1. Hg3GeTe2F6 (space group P-3m1, No. 164): r²SCAN+rVV10 nearest neighbours (Ge–F) 1.81 Å, nearest neighbours (Hg–Te) 2.65 Å
2. La2AgZn2 (space group C2/m, No. 12): DFT (r2SCAN) nearest neighbours (Zn–Zn) 2.48 Å, nearest neighbours (Ag–Zn) 2.68 Å, nearest neighbours (La–Zn) 3.06 Å, nearest neighbours (La–Ag) 3.10 Å
3. C14H10N2O9Zn (space group C2/c): r²SCAN+rVV10 nearest neighbours (H–O) 0.98 Å, nearest neighbours (H–C) 1.08 Å, nearest neighbours (C–O) 1.22 Å, nearest neighbours (N–C) 1.33 Å, nearest neighbours (C–C) 1.38 Å, nearest neighbours (Zn–O) 1.94 Å
4. SmTeI (space group Pmmn): r²SCAN+rVV10 nearest neighbours (Sm–I) 3.09 Å, nearest neighbours (Sm–Te) 3.10 Å
5. YCoIn2 (space group Cmcm, No. 63): DFT (r2SCAN) nearest neighbours (Co–In) 2.69 Å, nearest neighbours (Y–Co) 3.06 Å
6. Ca3PbF2 (space group Cmcm, No. 63): DFT (r2SCAN) nearest neighbours (Ca–F) 2.28 Å, nearest neighbours (Ca–Pb) 3.35 Å
7. IrPdPt (space group P3m1, No. 156): DFT (r2SCAN) nearest neighbours (Ir–Pd) 2.72 Å, nearest neighbours (Ir–Pt) 2.74 Å
8. YScBiSe (space group R3m, No. 160): r²SCAN+rVV10 nearest neighbours (Sc–Se) 2.76 Å, nearest neighbours (Y–Se) 2.95 Å, nearest neighbours (Sc–Bi) 2.97 Å